Relaxed structures from a DFT study of the reaction Co* + TiF4(g) → [1 Ti in Co's place, with 2 F adsorbed]* + CoF2(g) at a top Co atom (originally bonded to 5 O) on bare CoO(100)

They can include metastable forms and reference structures, such as a clean host or a free molecule. Learned potentials proposed many of the starting structures, and made any amorphous part.

A slab (Co63F2O64Ti, net moment 3 μB), relaxed in r2SCAN+rVV10 with the first 32 atoms held:
130
Lattice="11.9444 0 0 2.9861 11.9028 0 0 0 25" pbc="T T F"
Co 1.493 1.45 6.023
Co 4.479 1.45 6.024
Co 7.465 1.45 6.023
Co 10.451 1.45 6.024
O 2.986 2.96 6
O 5.972 2.96 6
O 8.958 2.96 6
O 11.944 2.96 6
Co 1.493 4.425 6.023
Co 4.479 4.425 6.024
Co 7.465 4.425 6.024
Co 10.452 4.425 6.024
O 2.986 5.935 6
O 5.972 5.935 6
O 8.958 5.935 6
O 11.944 5.935 6
Co 4.479 7.401 6.023
Co 7.465 7.401 6.024
Co 10.451 7.401 6.024
Co 13.438 7.401 6.024
O 2.986 8.911 6
O 5.972 8.911 6
O 8.958 8.911 6
O 11.944 8.911 6
Co 4.479 10.377 6.023
Co 7.465 10.377 6.024
Co 10.451 10.377 6.023
Co 13.438 10.377 6.024
O 2.986 11.887 6
O 5.972 11.887 6
O 8.958 11.887 6
O 11.944 11.887 6
Co 2.983 0.027 8.103
Co 5.974 0.019 8.098
Co 8.962 0.023 8.102
Co 11.943 0.027 8.107
O 1.486 1.519 8.127
O 4.478 1.511 8.113
O 7.461 1.504 8.111
O 10.458 1.516 8.127
Co 2.984 2.995 8.098
Co 5.971 2.995 8.094
Co 8.956 2.993 8.094
Co 11.943 2.996 8.126
O 1.483 4.494 8.113
O 4.473 4.494 8.109
O 7.463 4.485 8.108
O 10.466 4.489 8.115
Co 2.988 5.982 8.101
Co 5.977 5.975 8.091
Co 8.955 5.978 8.091
Co 11.941 5.98 8.118
O 4.483 7.473 8.107
O 7.459 7.479 8.104
O 10.456 7.466 8.128
O 13.437 7.46 8.124
Co 8.966 8.946 8.106
Co 11.947 8.945 8.107
Co 2.981 8.954 8.098
Co 5.973 8.959 8.093
O 4.478 10.446 8.12
O 7.468 10.442 8.122
O 10.457 10.436 8.122
O 13.438 10.441 8.12
O 2.981 0.033 10.214
O 5.971 0.026 10.206
O 8.964 0.01 10.209
O 11.943 0.033 10.229
Co 1.478 1.536 10.249
Co 4.476 1.515 10.219
Co 7.462 1.504 10.219
Co 10.455 1.531 10.248
O 2.989 3.004 10.196
O 5.957 3.001 10.197
O 8.931 2.97 10.176
Co 1.506 4.503 10.181
Co 4.474 4.504 10.201
Co 7.461 4.488 10.214
Co 10.427 4.489 10.186
O 3.028 6.024 10.248
O 5.977 5.982 10.189
O 8.918 6.003 10.165
Co 13.442 7.445 10.242
Co 4.482 7.488 10.191
Co 7.464 7.483 10.21
O 8.971 8.948 10.216
O 11.965 8.93 10.223
O 2.982 8.964 10.203
O 5.97 8.96 10.208
Co 10.458 10.435 10.226
Co 13.435 10.444 10.232
Co 4.478 10.457 10.227
Co 7.472 10.45 10.226
O 11.949 3.017 10.309
O 11.956 5.974 10.269
Co 10.473 7.432 10.262
O 10.241 4.546 12.156
O 1.76 4.624 12.168
Co 2.982 0.088 12.315
Co 5.978 0.085 12.307
Co 8.958 0.07 12.309
Co 11.94 0.079 12.322
O 7.459 1.547 12.319
O 4.487 1.569 12.334
Co 3.028 3.011 12.313
Co 8.931 3.05 12.301
Co 5.979 3.059 12.286
O 7.407 4.525 12.316
O 4.47 4.596 12.286
Co 6.012 6.04 12.273
Co 8.918 6.048 12.29
O 4.446 7.446 12.273
O 13.554 7.401 12.337
O 7.461 7.536 12.334
Co 2.99 9.035 12.283
Co 6.003 9.03 12.289
Co 8.978 9.009 12.309
Co 11.921 8.974 12.294
O 13.422 10.433 12.337
O 4.488 10.457 12.331
O 7.472 10.499 12.321
O 10.45 10.475 12.32
O 1.5 1.543 12.362
O 10.435 1.517 12.353
O 10.488 7.485 12.351
Co 11.912 3.023 12.466
Co 11.885 5.809 12.506
Ti 2.996 6.025 12.51
F 11.966 4.346 13.927
F 3.071 5.994 14.289

A slab (Co63F2O64Ti, net moment 3 μB), relaxed in r2SCAN+rVV10 with the first 32 atoms held:
130
Lattice="11.9444 0 0 2.9861 11.9028 0 0 0 25" pbc="T T F"
Co 1.493 1.45 6.023
Co 4.479 1.45 6.024
Co 7.465 1.45 6.023
Co 10.451 1.45 6.024
O 2.986 2.96 6
O 5.972 2.96 6
O 8.958 2.96 6
O 11.944 2.96 6
Co 1.493 4.425 6.023
Co 4.479 4.425 6.024
Co 7.465 4.425 6.024
Co 10.452 4.425 6.024
O 2.986 5.935 6
O 5.972 5.935 6
O 8.958 5.935 6
O 11.944 5.935 6
Co 4.479 7.401 6.023
Co 7.465 7.401 6.024
Co 10.451 7.401 6.024
Co 13.438 7.401 6.024
O 2.986 8.911 6
O 5.972 8.911 6
O 8.958 8.911 6
O 11.944 8.911 6
Co 4.479 10.377 6.023
Co 7.465 10.377 6.024
Co 10.451 10.377 6.023
Co 13.438 10.377 6.024
O 2.986 11.887 6
O 5.972 11.887 6
O 8.958 11.887 6
O 11.944 11.887 6
Co 2.986 0.026 8.099
Co 5.972 0.024 8.098
Co 8.959 0.025 8.098
Co 11.944 0.024 8.104
O 1.488 1.521 8.127
O 4.475 1.518 8.117
O 7.463 1.514 8.117
O 10.459 1.519 8.127
Co 2.985 2.997 8.102
Co 5.972 2.999 8.097
Co 8.959 2.998 8.103
Co 11.944 2.998 8.125
O 1.49 4.489 8.124
O 4.474 4.495 8.11
O 7.465 4.488 8.115
O 10.461 4.487 8.128
Co 2.983 5.977 8.105
Co 5.977 5.973 8.094
Co 8.958 5.971 8.101
Co 11.941 5.975 8.104
O 4.478 7.463 8.112
O 7.463 7.47 8.11
O 10.451 7.466 8.119
O 13.438 7.46 8.116
Co 8.96 8.948 8.099
Co 11.944 8.949 8.099
Co 2.985 8.955 8.091
Co 5.974 8.953 8.094
O 4.483 10.443 8.116
O 7.468 10.441 8.117
O 10.45 10.438 8.116
O 13.437 10.441 8.114
O 2.993 0.024 10.201
O 5.968 0.041 10.207
O 8.954 0.007 10.193
O 11.946 0.018 10.217
Co 1.489 1.52 10.235
Co 4.483 1.518 10.225
Co 7.465 1.516 10.225
Co 10.448 1.521 10.234
O 3.001 3.012 10.218
O 5.954 3.025 10.208
O 8.94 2.994 10.203
Co 1.496 4.491 10.216
Co 4.463 4.504 10.202
Co 7.466 4.49 10.232
Co 10.45 4.48 10.23
O 5.969 5.977 10.197
O 8.939 5.99 10.194
O 11.955 5.982 10.219
Co 4.473 7.475 10.197
Co 7.467 7.472 10.215
Co 10.454 7.458 10.23
Co 13.451 7.465 10.215
O 5.97 8.945 10.205
O 11.958 8.937 10.209
O 2.987 8.961 10.192
O 8.962 8.956 10.209
Co 4.483 10.448 10.222
Co 7.471 10.447 10.22
Co 10.45 10.444 10.218
Co 13.435 10.445 10.221
O 11.956 3.006 10.301
O 2.994 6.004 10.267
Co 3.002 0.056 12.31
Co 5.976 0.088 12.318
Co 8.941 0.063 12.301
Co 11.936 0.061 12.312
O 1.542 1.475 12.31
O 7.464 1.548 12.318
O 10.395 1.479 12.3
O 4.491 1.572 12.345
Co 2.927 2.985 12.324
Co 5.98 3.013 12.275
Co 9.003 3.051 12.333
O 7.425 4.509 12.328
O 4.401 4.599 12.279
O 10.368 4.593 12.26
O 1.637 4.65 12.267
Co 6.016 6.023 12.274
Co 8.942 6.037 12.31
Co 11.898 5.974 12.323
O 4.432 7.427 12.274
O 13.532 7.414 12.305
O 7.462 7.518 12.329
O 10.478 7.523 12.327
Co 2.986 9.02 12.277
Co 5.995 9.01 12.284
Co 8.966 9.015 12.306
Co 11.922 9.007 12.284
O 4.488 10.432 12.321
O 13.426 10.43 12.325
O 7.473 10.487 12.32
O 10.439 10.485 12.318
Co 11.914 2.952 12.482
Ti 2.998 5.989 12.523
F 11.975 3.27 14.273
F 3.059 6.043 14.299

A slab (Co63F2O64Ti, net moment 3 μB), relaxed in r2SCAN+rVV10 with the first 32 atoms held:
130
Lattice="11.9444 0 0 2.9861 11.9028 0 0 0 25" pbc="T T F"
Co 1.493 1.45 6.023
Co 4.479 1.45 6.024
Co 7.465 1.45 6.023
Co 10.451 1.45 6.024
O 2.986 2.96 6
O 5.972 2.96 6
O 8.958 2.96 6
O 11.944 2.96 6
Co 1.493 4.425 6.023
Co 4.479 4.425 6.024
Co 7.465 4.425 6.024
Co 10.452 4.425 6.024
O 2.986 5.935 6
O 5.972 5.935 6
O 8.958 5.935 6
O 11.944 5.935 6
Co 4.479 7.401 6.023
Co 7.465 7.401 6.024
Co 10.451 7.401 6.024
Co 13.438 7.401 6.024
O 2.986 8.911 6
O 5.972 8.911 6
O 8.958 8.911 6
O 11.944 8.911 6
Co 4.479 10.377 6.023
Co 7.465 10.377 6.024
Co 10.451 10.377 6.023
Co 13.438 10.377 6.024
O 2.986 11.887 6
O 5.972 11.887 6
O 8.958 11.887 6
O 11.944 11.887 6
Co 2.989 0.027 8.093
Co 5.972 0.026 8.094
Co 8.955 0.027 8.092
Co 11.944 0.029 8.121
O 1.489 1.518 8.124
O 4.482 1.528 8.108
O 7.46 1.527 8.109
O 10.457 1.517 8.129
Co 2.981 2.995 8.103
Co 5.971 3.005 8.099
Co 8.963 2.996 8.107
Co 11.946 2.997 8.108
O 1.499 4.497 8.121
O 4.47 4.498 8.121
O 7.466 4.488 8.125
O 10.454 4.487 8.125
Co 2.985 5.981 8.111
Co 5.97 5.976 8.099
Co 8.96 5.966 8.099
Co 11.947 5.974 8.099
O 4.469 7.463 8.124
O 7.47 7.455 8.109
O 10.448 7.454 8.109
O 13.447 7.462 8.123
Co 5.973 8.946 8.092
Co 8.958 8.945 8.093
Co 11.943 8.945 8.091
Co 2.986 8.955 8.12
O 4.469 10.444 8.116
O 7.466 10.439 8.111
O 10.45 10.437 8.11
O 13.448 10.443 8.115
O 3.016 0.05 10.178
O 5.971 0.047 10.196
O 8.926 0.041 10.173
Co 4.481 1.525 10.217
Co 7.464 1.523 10.216
Co 10.46 1.488 10.247
O 2.982 3.008 10.214
O 5.963 3.017 10.221
O 8.964 3.003 10.222
O 11.955 3.009 10.225
Co 1.506 4.495 10.218
Co 4.464 4.503 10.215
Co 7.464 4.491 10.232
Co 10.462 4.483 10.236
O 5.96 5.979 10.204
O 8.962 5.965 10.216
O 11.961 5.975 10.207
Co 4.453 7.498 10.23
Co 7.471 7.456 10.212
Co 10.448 7.453 10.212
Co 13.464 7.496 10.23
O 5.989 8.912 10.178
O 8.958 8.943 10.193
O 11.927 8.906 10.176
Co 4.492 10.449 10.195
Co 7.473 10.448 10.209
Co 10.441 10.445 10.207
Co 13.423 10.446 10.194
O 11.943 0.039 10.275
Co 1.479 1.49 10.251
O 2.986 6.006 10.309
O 2.985 8.974 10.281
O 4.664 10.442 12.175
O 13.247 10.426 12.174
Co 3.005 0.069 12.312
Co 5.97 0.081 12.307
Co 8.934 0.055 12.308
Co 2.978 2.986 12.309
Co 5.986 3.015 12.303
Co 8.965 2.998 12.317
Co 11.92 2.96 12.301
O 7.456 4.515 12.325
O 10.472 4.497 12.332
O 1.581 4.581 12.287
O 4.405 4.58 12.283
Co 6.002 6.012 12.281
Co 8.962 6.012 12.31
Co 11.917 5.995 12.284
O 4.404 7.397 12.333
O 13.515 7.39 12.338
O 7.46 7.499 12.325
O 10.458 7.487 12.325
Co 6.035 9.012 12.258
Co 8.954 9.007 12.298
Co 11.873 9.003 12.255
O 7.51 10.491 12.295
O 10.398 10.48 12.293
O 1.486 1.549 12.369
O 7.464 1.547 12.354
O 10.438 1.515 12.358
O 4.488 1.57 12.363
Ti 2.983 6.05 12.522
Co 2.985 9.161 12.52
Co 2.98 11.863 12.512
F 2.982 10.535 14.005
F 2.996 5.959 14.304
